## BiOsBa2O6 (R-3), at 1.5 GPa
AM05 results
remark: not the ground state
maximum site-projected spin moment: 1.969 μ_B

## GaFe2Zr (Fm-3m)
DFT-HSE06 results
maximum site-projected spin moment: 3.128 μ_B

## VS2 (Pa-3)
DFT-r2SCAN results
maximum site-projected spin moment: 2.474 μ_B

## CrWF6 (R-3)
DFT-r2SCAN results
maximum site-projected spin moment: 2.646 μ_B